DFT results

hydroxylated (-111) surface of monoclinic HfO2 with terminal and bridging OH coverages of 2.3 and 2.3 nm⁻², respectively, reaction O-H* + Ru(EtCp)2 → O-Ru(EtCp)* + EtCpH (Ru(EtCp)2 = bis(ethylcyclopentadienyl)ruthenium) at a full inhibitor layer of (dimethylamino)trimethylsilane (bound by SiMe3(NMe2) + H* → SiC3H9* + C2H7N; 3.1 per nm²), lateral cell area 1.31 nm², under 10 Pa of gas by transition-state theory on r²SCAN+rVV10 (remark: not checked against measurements; crowded by its periodic images; from a constrained structure, not a true saddle; the final products' energy is unknown; with estimated vibrations) → log10 of the net rate per site in s⁻¹, ignoring competing reactions (150 °C) -66.9, log10 of the net rate per site in s⁻¹, ignoring competing reactions (250 °C) -54.3, log10 of the net rate per site in s⁻¹, ignoring competing reactions (350 °C) -45.8